Within r²SCAN+U, triclinic Ni2MnO4 (P-1, triclinic) is found to have a magnetic moment of 0.71 μB per atom.
Within HSE06, monoclinic NaCaOsSiO6 (P2_1, monoclinic) is found to have a magnetic moment of 0.00 μB per atom.
orthorhombic Hf2Si (Fddd, orthorhombic) was studied in r2SCAN, where its magnetic moment equals 0.00 μB per atom.
triclinic AgCrVO4 (P-1, triclinic) was studied in r²SCAN+U (remark: the magnetic order is undecided), where its magnetic moment equals 0.57 μB per atom.